First-principles data

| crystal | space group | system | method | γ_surf [J/m^2] |
|---|---|---|---|---|
| B20 cobalt monogermanide | P213 | (210) facet | r²SCAN | 1.23 |